Calculated properties

compound; symmetry; case; functional; remark; result
tetragonal Zr4CuGa; P4/mcc, tetragonal; (101) surface, 6.1 Å thick; HSEsol; -; calculated band gap 0.00 eV
orthorhombic CuPS; Pnma, orthorhombic; -; PET-OMAD-S (machine-learned potential); -; volume 16.9 Å³/atom
cubic ScTiCo2; Fm-3m, cubic; -; r²SCAN; doubtful: it includes the strain energy of another functional's geometry; formation energy -0.35 eV/atom
orthorhombic TaNb3Au8; Immm, orthorhombic; -; r²SCAN; -; mean distance from Ta to its 14 nearest neighbours 2.979 Å
rhombohedral Cu4GaTe5; R3m, rhombohedral; -; PET-OMAD-S (machine-learned potential); without LO-TO splitting; highest zone-center phonon frequency 235 cm-1
tetragonal Ti2Ga3; P4/m, tetragonal; (110) surface, 4.4 Å thick; BEEF-vdW; -; work function 3.91 eV
trigonal SrCu2SnSb2; P-3m1, trigonal; P_Sb defect, 1 in every 8 substituted; HSE; -; density of states within about 0.4 eV of the Fermi level 0.100 states/eV per atom
Ir8Co; I4/mmm; (100) surface, 8.0 Å film; HSE; -; net magnetic moment 0.26 μB/atom
tetragonal HfNiSi2; P4/nmm, tetragonal; (100) surface, 14.6 Å thick; HSE; -; density of states within about 0.2 eV of the Fermi level 0.393 states/eV per atom
Sc4CNSe2; P2/m; -; r²SCAN; -; "lattice constant a 6.014 Å; lattice constant b 3.477 Å; lattice constant c 6.409 Å; density 4.746 g/cm³; mean distance to the nearest neighbour 2.427 Å; mean distance from Se to its 6 nearest neighbours 2.727 Å"
rhombohedral RhAgF6; R-3, rhombohedral; Pb_Ag defect, 1 in every 4 substituted; HSE; -; "density of states within about 0.4 eV of the Fermi level 0.098 states/eV per atom; spin polarisation near the Fermi level -96.50 %; net spin moment of the cell 7 μB; largest spin moment on one atom 0.745 μB"
monoclinic Au2Ag3; C2/m, monoclinic; (001) surface, 13.6 Å thick; GGA-PBEsol; -; surface energy 1.22 J/m2
tetragonal AgZn2AlS4; I-42m, tetragonal; Au_Zn defect, 1 in every 8 substituted; r2SCAN+rVV10; -; substitution energy 2.95 eV
triclinic InSb3S2Te4; P1, triclinic; neutral S_Te defect (next to 1 S, 3 Sb and 2 Te), 30-atom simulation cell; MVS; -; "calculated widest gap near the Fermi level 0.780 eV; calculated gap between filled and empty levels 0.780 eV"
trigonal Mg3IrCu2; P-3m1, trigonal; (10-10) surface, 3.8 Å thick; rev-vdW-DF2; -; work function 3.16 eV
triclinic AuTeH; P-1, triclinic; I_Te defect, 1 in every 12 substituted; optPBE-vdW; doubtful: it includes the strain energy of another functional's geometry; substitution energy 0.07 eV